We ran PBE on BC8 Si and found that its relative energy ΔE vs. the lonsdaleite-type polymorph is 147.3 meV per atom.